Simulation summary

With DFT (PBEsol), we obtain for Mg-doped wurtzite ZnO with Mg on 16.7% of cation sites ((0001) layer, 0% biaxial strain, one quasi-random Zn40Mg8O48 structure, lowest polarization-inversion path found with no constraint on the path, 48 formula units) (remark: not checked against measurements) an activation barrier for ferroelectric switching of 57.1 meV per formula unit.
Calculations on the F–C complex (F_i–C_i) in 4H-SiC (4H polytype, charge -2, spin 1/2, about Cs symmetry, nucleus: F with 4 Si at 1.91 to 2.05 Å, part of the defect, 2.39 Å from the atom with the most spin) with PBEsol on HSE06 geometries yield a spin-up minus spin-down electron count in the atom's Voronoi cell of 0.004 electrons.
With HSE06 on r²SCAN+rVV10 geometries, we obtain for an unsupported (010) nanosheet comprising 6 cationic layers of m-HfO2 (P21/c) (1 O adsorbed as peroxide per 26 Å² cell on each surface) (remark: this method missed its lab check; the k-mesh can miss a band edge) an ionization energy (IE) from the bulk VBM to the mean vacuum level of the two faces of 8.94 eV.
Calculations on the aqueous-phase ligand exchange [Zn(H2O)6]²⁺ + H3SiO4⁻ → [Zn(H3SiO4)(H2O)5]⁺ + H2O (ligand, in any protonation state: silicate) with ωB97M-V/SMD//B3LYP-D4 with 12 explicit outer waters (remark: this method missed its lab check; the method's mean absolute error on like measurements is 1.8 log units) yield a binding constant expressed as log10 K at 25 °C of 3.3 and a ΔrG⦵(25 °C) of -19.0 kJ mol⁻¹.
With ωB97M-V/SMD//B3LYP-D4, we obtain for the first transition state in the aqueous cleavage of the Si-O bond of Si(CH3)(OH)2-OSiH3 (a cluster model of a low-k organosilicate) by HF with H3O⁺ (3 further explicit waters, etchant at 1 mol/L, its parts already together, associative path; at this point: Si-F forms and 3 H transfers) a WBI of the Si–O bond to the leaving group of 0.75, a charge of the central Si in Knizia's intrinsic atomic orbital scheme of 1.82 e, an IAO charge on the leaving O of -1.00 e and a Wiberg bond index (WBI) for the incipient Si–F bond of 0.18.
With r²SCAN+rVV10, we obtain for ZrO2 (polar orthorhombic, Pca2_1) co-doped with Gd on 6.25% and Ge on 3.12% of cation sites, with charge-compensating vacancies on 1.56% of the O sublattice (relaxed lattice parameters and positions (zero stress), one Zr29Gd2GeO63 SQS, no configurational averaging) (remark: not checked against measurements) a lattice parameter a of 5.273 Å, a unit-cell dimension along the b axis of 5.086 Å and a c-axis lattice parameter of 5.113 Å.
With harmonic transition-state theory on RPBE//rev-vdW-DF2, we obtain for the reaction cyclo[C(CH)CCHCHCH]* → cyclo[C(CH)CCCHCH]* + H* on Si-terminated IrSi(011) (axes b < a < c) a 200 °C forward rate constant, log10(k/s⁻¹) of 0.1, a 300 °C forward rate constant, log10(k/s⁻¹) of 2.3, a 400 °C forward rate constant, log10(k/s⁻¹) of 3.9 and a log10 of the reverse reaction rate per site in s⁻¹ at unit coverages and 300 °C of 4.4.
With RPBE//rev-vdW-DF2, we obtain for the F-transfer step from adsorbed BF2 to the Ir(111) surface, BF2* → BF* + F* (remark: not checked against measurements) a surface reaction energy ΔE, each adsorbate in its own cell of 0.73 eV.